Computed values

Crystal & Case & Functional & Remark & ¹¹⁵In nuclear quadrupole coupling constant (C_Q) [MHz] \\
\hline
a-InGaZnO$_4$ obtained at a quenching rate of 270 K ps⁻¹ & In atom (bonded to 6 O; 3.20 Å from the defect) at an O vacancy holding one H (charge +1; as H on metal; the missing O was bonded to 1 In and 2 Zn; nearest metals Zn at 1.8 Å, In at 2.2 Å, Zn at 2.3 Å, In at 2.8 Å and Ga at 3.1 Å) & HSE06 on r²SCAN geometries & such values missed their lab check, which had only other elements; a learned potential made the glass; includes a lasting rearrangement of the glass & -116 \\
amorphous In-Ga-Zn oxide (In:Ga:Zn = 5:1:3) & In atom (bonded to 6 O; 3.86 Å from the defect) at an O vacancy holding one H (charge -1; as H on metal; the missing O was bonded to 2 In, 1 Ga and 1 Zn; nearest metals In at 1.8 Å, In at 1.9 Å, In at 2.7 Å, In at 3.3 Å and Ga at 3.6 Å) & LAK on r²SCAN geometries & such values missed their lab check, which had only other elements; a learned potential made the glass; it may ionize in a larger cell; metals trap two of the electrons, and in HSE06 such forms are almost never as stable as charge +1 & 219 \\